Calculated properties

## CuScY in P31m
PBEsol results
density of electronic states g(E) within roughly 0.4 eV on either side of the Fermi level: 0.868 states/eV per atom

## PdCoO3 in R-3, neutral Co self-interstitial, 40-atom host supercell, chemical potentials taken from the elemental phases
HSE06 results
remark: doubtful: it includes the strain energy of another functional's geometry
formation energy E_f: -1.2 eV

## AlCoFe4 in P4/mmm
r2SCAN results
a: 2.944 angstrom
lattice parameter c: 8.230 angstrom

## ZnCu2AsS4 in I-42m, Te at the S position, 1 out of 16
r2SCAN results
density of electronic states g(E) within roughly 0.4 eV on either side of the Fermi level: 0.361 states/eV per atom

## RhPdNiAl in F-43m
r2SCAN results
density of electronic states g(E) within roughly 0.4 eV on either side of the Fermi level: 0.819 states/eV per atom
DOS spin polarization near EF: -68.95 %
max. atomic spin moment ms: 0.844 Bohr magnetons

## NbW4S8Se2 in Cm, neutral W vacancy (next to 4 S and 2 Se), 30-atom cell, from the pure elements
r2SCAN+rVV10 results
formation energy E_f: 5.8 eV

## Ni5PdCo2 in R3m, Pt at the Ni position (site 2 of 5), 20% Pt doping
PBEsol+DMFT results
highest long-lived on-site d-electron moment in the paramagnetic (PM) phase: 1.333 Bohr magnetons
max. d-shell μ_inst: 1.826 Bohr magnetons

## PdMnP(100) surface in P4/nmm, 9.1 Å slab
HSE06 results
electron work function: 4.3 eV

## Al8Co4Sc in I4/mmm, neutral Sc antisite on the Co site, 26-atom host supercell
HSE06 results
density of electronic states g(E) within roughly 0.4 eV on either side of the Fermi level: 0.336 states/eV per atom

## IrRu2O6, (0001) surface slab, slab thickness ca. 8 Å, Miller indices {111} referred to the underlying cubic lattice
rMS-RPBEl results
electron work function: 5.3 eV

## Sc2TeS in P63/mmc, neutral interstitial O, 32-atom host supercell
HSE12s results
density of electronic states g(E) within roughly 0.4 eV on either side of the Fermi level: 0.330 states/eV per atom

## MoIr2Al in P4/mmm, (110) surface, 4.0 Å film
HSE06 results
remark: doubtful: it includes the strain energy of another functional's geometry
surface energy: 3.0 J/m2

## Sc3SeS2(100) surface in Immm, 5.5 Å slab
LDA results
electron work function: 3.0 eV

## Al2SrH2 in P-3m1
r2SCAN results
density of electronic states g(E) within roughly 0.2 eV on either side of the Fermi level: 0.043 states/eV per atom

## Zn11Sr in I41/amd
PBEsol results
density of electronic states g(E) within roughly 0.4 eV on either side of the Fermi level: 0.193 states/eV per atom

## Li9Sb2As in Immm
PBEsol results
polycrystalline longitudinal sound velocity: 4.763 km s⁻¹
transverse elastic wave velocity in the polycrystal: 3.004 km s⁻¹
Debye characteristic temperature from elastic data: 389.8 K

## lacunar spinel V4GeSe8 in F-43m, (001) surface, 5.0 Å film
LDA+SOC results
remark: doubtful: it includes the strain energy of another functional's geometry
surface energy: 0.5 J/m2

## bct tin(001) surface in I4/mmm, 16.9 Å slab
MGGAC results
density of electronic states g(E) within roughly 0.2 eV on either side of the Fermi level: 0.487 states/eV per atom

## Nb6WRh in Pm-3, Mn substituting for W, 1 in 4
HISS results
density of electronic states g(E) within roughly 0.4 eV on either side of the Fermi level: 0.624 states/eV per atom

## TiPd4Au3 in C2/m, In substituting for Au (next to 4 Au and 8 Pd), 1 in 12
HSE06 results
density of electronic states g(E) within roughly 0.4 eV on either side of the Fermi level: 0.370 states/eV per atom

## WMoPt4 in P4/mmm
rev-vdW-DF2 results
density of electronic states g(E) within roughly 0.2 eV on either side of the Fermi level: 0.656 states/eV per atom

## MgAl2O4 in Cmcm, Co substituting for Al, 1 in 20
HSE06 results
a: 2.778 angstrom
lattice parameter b: 9.175 angstrom
lattice parameter c: 9.371 angstrom
avg. dopant–NN distance (6 neighbors): 1.985 angstrom
atomic volume change ΔΩ/Ω0: 0.514 %

## MgRhPdGa in F-43m, neutral Pd vacancy, 32-atom cell, from the pure elements
LDA results
remark: doubtful: it includes the strain energy of another functional's geometry
formation energy E_f: 1.6 eV

## FeSi-type cobalt monosilicide, In at the Co position, 1 out of 16
r2SCAN+rVV10 results
substitution energy: 5.0 eV

## Mo2WHfSi8 in Cmmm, neutral Si vacancy (next to 4 Mo, 5 Si and 1 W), 24-atom host supercell
PBEsol results
density of electronic states g(E) within roughly 0.4 eV on either side of the Fermi level: 0.427 states/eV per atom

## AgCu3Al6 in P3m1, Pb substituting for Al (site 2 of 6), 1 in 18
r2SCAN+SOC results
substitution energy: 1.4 eV

## M'-yttrium tantalate in P2/c, In at the Ta position, 1 out of 4
WC results
remark: doubtful: it includes the strain energy of another functional's geometry
substitution energy: 9.3 eV

## AlCuLu(10-10) surface in P-62m, 12.1 Å slab
HSE06 results
remark: doubtful
density of electronic states g(E) within roughly 0.2 eV on either side of the Fermi level: 0.457 states/eV per atom

## ruthenium trioxide(11-20) surface in P6322, 4.7 Å slab
HSE12 results
remark: doubtful: it includes the strain energy of another functional's geometry
surface energy: 0.0 J/m2

## Ga2InP2As in P3m1, neutral Ga vacancy (site 3 of 4), 36-atom host supercell, chemical potentials taken from the elemental phases
LDA results
remark: doubtful: it includes the strain energy of another functional's geometry
formation energy E_f: 3.5 eV

## FeIr3 in P4/mmm, Pd substituting for Fe, 1 in 8
r2SCAN results
remark: doubtful
substitution energy: 1.1 eV

## ZnCdMg2S4 in P3m1, neutral S vacancy (site 4 of 8), 48-atom host supercell, chemical potentials taken from the elemental phases
PBEsol results
formation energy E_f: 3.3 eV